Simulation summary

crystal  symmetry  system  functional  remark  result
ZrTi2N  Cmmm  neutral Ti vacancy, 36-atom cell, from the pure elements  DFT-LDA  doubtful: it includes the strain energy of another functional's geometry  formation energy 4.26 eV
RaPtBr6 (radium platinum bromide)  R-3m, rhombohedral  -  PET-MAD-S 1.6 (machine-learned potential)  -  K0 21 GPa
Ti5B6 (titanium boride)  Cmmm, orthorhombic  Nb substituting for Ti (site 3 of 3), 1 out of 20  r²SCAN  -  lattice parameter a 3.041 Å; lattice parameter b 22.25 Å; unit cell dimension c 3.266 Å; mean dopant-site bond length (CN = 7) 2.397 Å; relative variation of the volume per atom 0.398 %
Co2PtCu4Al3  P3m1  Ni substituting for Cu (site 4 of 4), 1 in 12  r²SCAN+rVV10  -  density of states within about 0.4 eV of the Fermi energy 0.490 states/eV per atom; spin polarization near the Fermi level -27.19 %; net spin magnetic moment per cell 10.47 μ_B; largest single-site spin moment (m_max) 1.838 μ_B
W-Ag compound WAg  Cmme, orthorhombic  (001) surface, 9.3 Å thick  HSE  doubtful: it includes the strain energy of another functional's geometry  γ_surf 1.01 J/m2
Ti2TeSe6  C2/m  sheet, 2 layers  DFT-LDA  -  ionization potential (IP) 5.59 eV
Zr2ZnN  Cmcm  -  r²SCAN  -  E_form -1.15 eV per atom
GeAs2Te4  R-3m  -  HSE  -  calculated bandgap 0.46 eV
Zr-V-Ru compound ZrV4Ru5  P4/mmm, tetragonal  (110) surface, 8.4 Å thick  GGA-PBEsol  -  density of states within about 0.2 eV of the Fermi energy 1.011 states/eV per atom
Sc2SbSe  Pnma, orthorhombic  Mo substituting for Sb, 1 out of 8  r²SCAN  -  density of states within about 0.4 eV of the Fermi energy 0.459 states/eV per atom
GaBP2  P-4m2, tetragonal  Se substituting for P, 1 out of 16  r²SCAN  -  lattice parameter a 3.508 Å; unit cell dimension c 5.144 Å; mean dopant-site bond length (CN = 4) 2.379 Å; relative variation of the volume per atom 1.228 %
Hf-Zr-Mo compound HfZrMo  -  (100)-cut slab, about 8 Å thick, with niobium in place of the outermost zirconium  HSE  -  E_vac − EF 3.43 eV
LiLa2AuO2Se2  P-4m2  neutral Se-on-Au antisite, 32-atom cell  HSE  -  net spin magnetic moment per cell 1 μ_B; largest single-site spin moment (m_max) 0.263 μ_B
Mg3Hg2ZnTe6 (magnesium mercury zinc telluride)  P3m1, trigonal  -  HSE  -  calculated widest DOS gap near the Fermi level EF 1.002 eV; calculated energy separation between the highest filled and lowest empty states 1.002 eV
Mn-Rh-Ga compound MnRh2Ga  Fm-3m, cubic  -  PBEsol+DMFT  -  maximum long-time d-shell magnetic moment in the paramagnetic phase 3.891 μ_B; largest instantaneous d-shell moment m_inst 4.010 μ_B
PbAt2  R-3m, rhombohedral  two-dimensional (2D) nanosheet, 1-layer-thick film  r²SCAN+rVV10  -  conduction band minimum below the vacuum level 3.72 eV